Computed values

| formula | space group | case | theory | remark | vacuum work function [eV] |
|---|---|---|---|---|---|
| V4InC2As | P-6m2 | (11-20) surface, 6.0 Å film | DFT-r2SCAN | - | 4.1 |
| AuAg4 (10-11) surface | No. 166 | slab thickness = 4.9 Å | DFT-HSE06 | doubtful | 4.4 |
| NbWSnS6 | Cm | sheet, 1 layer | rVV10 | - | 5.9 |
| LaNi9In2 (100) surface | No. 127 | slab thickness = 8.2 Å | AM05 | doubtful | 4.3 |
| Zr4PtCu (110) surface | No. 123 | slab thickness = 7.0 Å | DFT-PBEsol | - | 3.8 |
| CaY3 | P-6m2 | (11-20) surface, 5.4 Å film | HISS | - | 2.9 |
| ordered TaW4.5Mo0.5 | - | (10-10)-oriented film, film thickness ~8 Å, {211}-oriented with respect to the parent cubic axes | DFT-PBEsol | - | 4.4 |
| ZrPd2Cu (100) surface | No. 139 | slab thickness = 3.9 Å | DFT-HSE06 | - | 4.1 |
| NbW3Mo (010) surface | No. 42 | slab thickness = 6.7 Å | r2SCAN+SOC | - | 4.8 |
| Hf3Zr2C2N3 (110) surface | No. 107 | slab thickness = 4.6 Å | r2SCAN+SOC | doubtful: the k-mesh, or the interpolation on it, may be too coarse | 2.6 |
| BaMgAg (100) surface | No. 139 | slab thickness = 4.7 Å | PBEsol+D3(BJ) | - | 2.6 |
| CaLa2Ni2 (110) surface | No. 65 | slab thickness = 12.1 Å | r2SCAN+rVV10 | - | 2.6 |